Formula  Case  Method  Remark  one-third of the trace of the ¹H hyperfine tensor [MHz]  Principal hyperfine parameter Aii of ¹H (smallest in magnitude) [MHz]  A_mid(¹H) (hyperfine principal value of intermediate magnitude) [MHz]  Principal value of A(¹H) with the largest magnitude [MHz]
amorphous InGaZnO4 of low density (5.24 g/cm³)  H atom (neighbours Zn at 1.76 Å (which has 4 O); nearest O at 2.49 and 2.56 Å) with the most spin in its sphere at interstitial H (charge 0; as H on metal; nearest metals Zn at 1.8 Å, In at 2.7 Å, In at 3.0 Å, Zn at 3.4 Å and Zn at 3.5 Å)  LAK on r²SCAN geometries  a learned potential made the glass; this form is never the stable one in HSE06  1067  1065  1067  1069
amorphous In-Ga-Zn oxide (In:Ga:Zn = 1:3:6)  H atom (neighbours Zn at 1.62 Å (which has 3 O), Zn at 1.89 Å (4 O); nearest O at 2.65 and 2.88 Å) at an O vacancy holding one H (charge 0; as H on metal; the missing O was bonded to 2 Ga and 2 Zn; nearest metals Zn at 1.8 Å, Zn at 2.2 Å, Ga at 2.7 Å, Ga at 3.1 Å and Ga at 3.4 Å)  r2SCAN meta-GGA  not checked against measurements; a learned potential made the glass; this form is never the stable one in HSE06  5  4.2  4.4  6.3